Simulation summary

Crystal	Symmetry	Theory	Result
thortveitite (Sc2Si2O7)	-	DFT-PBEsol	mean distance from Sc to its 6 nearest neighbours 2.117 Å
Ca2ScIn3O8	Cm	DFT-HSE06	mean distance from Sc to its 6 nearest neighbours 2.143 Å; mean distance from In to its 6 nearest neighbours 2.196 Å
Lu3ScC2F4	Cm	DFT-HSE06	mean distance from Sc to its 6 nearest neighbours 2.294 Å; mean distance from Lu to its 6 nearest neighbours 2.367 Å
YScAlN3	Cm	DFT-HSE06	mean distance from Sc to its 6 nearest neighbours 2.274 Å; mean distance from Y to its 6 nearest neighbours 2.340 Å